Simulation summary

chalcopyrite AgAlSe2 (I-42d) | PBE+D3(BJ) | formation energy -0.54 eV/atom